First-principles data

(2×2) phase of fcc-site O on Ir(111) at 1/4 ML coverage, C atom (in CH3; bonded to 3 H, and to O of the surface) of reacted AlMe2Cl (split into CH3AlCl (on Ir and O) and CH3 (on O)), adsorbed at an areal density of 0.98/nm² by PBEsol ΔSCF on r2SCAN+rVV10 geometries (remark: not checked against measurements; other products may be lower) → ΔE_B(C 1s) relative to C bound to 3 H and Al in gaseous Me2AlCl, after adding the work function Φ of the adsorbate-free surface 1.11 eV
amorphous InGaO_x (In/Ga = 2/1), O atom (bonded to 4 In at 2.07 to 2.27 Å), undefected host, quenched structure no. 1 by HSE06 on r2SCAN geometries (remark: such values missed their lab check; a learned potential made the glass) → ¹⁷O QCC (C_Q) -1.40 MHz
amorphous InGaZnO4 of low density (4.75 g/cm³), In atom (with a share of the trapped electrons; neighbours O at 2.16, 2.19 and 2.23 Å; nearest metal Zn at 2.62 Å; 1.71 Å from the defect) at an O vacancy holding one H (charge -1; as H on metal; the missing O was bonded to 1 In, 1 Ga and 1 Zn; nearest metals In at 1.7 Å, Zn at 1.8 Å, Ga at 2.3 Å, In at 3.7 Å and In at 4.2 Å) by LAK ΔSCF on r2SCAN geometries (remark: not checked against measurements; a learned potential made the glass; metals trap two of the electrons, and in HSE06 such forms are almost never as stable as charge +1; without the cell's charged background, about 0.2 eV higher per unit of positive charge) → In 3d core-level binding energy shift relative to the In average in the defect-free film -0.35 eV
AlH2I adsorbed on the Al/Co-terminated CoAl(110) surface by detailed balance with unit sticking on optB88-vdW//rev-vdW-DF2 (remark: the same calculation in rev-vdW-DF2 missed its lab check on binding energies; some starts fell apart, so it may be short-lived) → log10 of the thermal desorption rate constant k_des in s⁻¹ at 200 °C -19.6, log10 of the thermal desorption rate constant k_des in s⁻¹ at 300 °C -13.4, log10 of the thermal desorption rate constant k_des in s⁻¹ at 400 °C -9.1
ScRu2 (space group P63/mmc), r2SCAN structure by LAK → ρλ along the a axis at constant λ 14.1 ×10⁻¹⁶ Ω m², ρλ along the c axis at constant λ 6.68 ×10⁻¹⁶ Ω m², resistivity-mean free path product ρλ in the constant-λ approximation (from the orientationally averaged conductivity) 10.3 ×10⁻¹⁶ Ω m²
amorphous In-Ga-Zn oxide (In:Ga:Zn = 2:1:1), Zn atom (bonded to 3 O; to 4 O without the defect; 3.50 Å from the defect) at an O vacancy holding one H (charge -1; as H on metal; the missing O was bonded to 2 In and 1 Ga; nearest metals Ga at 1.5 Å, In at 1.7 Å, In at 2.3 Å, Ga at 3.8 Å and In at 3.9 Å) by HSE06 on r2SCAN geometries (remark: such values missed their lab check; a learned potential made the glass; metals trap two of the electrons, and in HSE06 such forms are almost never as stable as charge +1) → ⁶⁷Zn quadrupole coupling constant (C_Q) 49.0 MHz
N-adsorbed Ge(100) (θ = 3.1 N/nm², clean starting surface: p(2×2), buckled dimers), reaction NH3(g) → N(surface) + 3/2 H2(g), 1.28 nm² surface cell by rev-vdW-DF2//r2SCAN+rVV10 (remark: r2SCAN+rVV10 missed its lab check on metals; a rebuilt layer, which a real surface needn't reach) → avg. reaction energy, zero to current coverage 0.99 eV
amorphous phase of In-Ga-Zn-O with 1:1:4 cation stoichiometry, O atom (neighbours Ga at 1.83 Å (which has 4 O), Ga at 1.85 Å (4 O), In at 2.23 Å (6 O); 2.88 Å from the defect) at an O vacancy holding one H (charge +1; as H on metal; the missing O was bonded to 1 In, 1 Ga and 1 Zn; nearest metals In at 1.8 Å, Zn at 2.5 Å, Ga at 2.6 Å, In at 3.2 Å and Zn at 3.4 Å) by r²SCAN (remark: such values missed their lab check; a learned potential made the glass) → ¹⁷O QCC (C_Q) 5.55 MHz, asymmetry parameter η of the electric field gradient tensor 0.09
amorphous phase of In-Ga-Zn-O with 1:3:2 cation stoichiometry, Ga atom (bonded to 4 O at 1.82 to 1.86 Å) (the lower in coupling of 2 such), undefected host, quenched structure no. 2 by HSE06 on r2SCAN geometries (remark: such values missed their lab check; a learned potential made the glass) → C_Q (e²qQ/h) of ⁷¹Ga -13.9 MHz
AlMe3 adsorbed on amorphous HfO2 with 6.7 F per nm², associative (non-dissociative) adsorption at 0.84 nm⁻² by HSE06-D3//r2SCAN+rVV10 (remark: not checked against measurements; one small patch, and a learned potential made the glass; counts from the monomer, though the vapour can be largely dimers; the surface is metastable, as it has a lower form) → adsorption energy E_ads (negative = exothermic) -1.84 eV
amorphous HfO2 between W(110) electrodes, model's 2 O atoms bonded to three W and one Hf in the amorphous HfO2 in a stack by PBEsol on r2SCAN geometries (remark: atoms' shifts narrowly missed their lab check; one small model of the interface; the stack has a lower, rebuilt form; the shift's zero is unsure by a few tenths of an eV) → mean O 1s initial-state CLS with respect to the average line position 3–5.5 Å from the metal in a-HfO2 1.26 eV, O 1s ΔBE (initial state, min) vs. the a-HfO2 average at 3–5.5 Å from the metal 1.13 eV, O 1s ΔBE (initial state, max) vs. the a-HfO2 average at 3–5.5 Å from the metal 1.38 eV
CCH2CH2CH(O)CHC* → CCH2CHCH(O)CHC* + H* on Ru(0001) by r2SCAN+rVV10//rev-vdW-DF2 (remark: the same calculation in rev-vdW-DF2 missed its lab check) → energy barrier for the surface reaction from the adsorbed initial state 1.17 eV